[HISS] amorphous indium tin zinc oxide (In:Sn:Zn = 1:1:1 in atomic ratio) with interstitial hydrogen, N = 150 atoms, sample 5 (remark: a learned potential made the glass; the activation energy is too high, to judge by measurements on In-Ga-Zn oxides): long-range migration barrier from the lowest-energy site, charge state +1 = 1.67 eV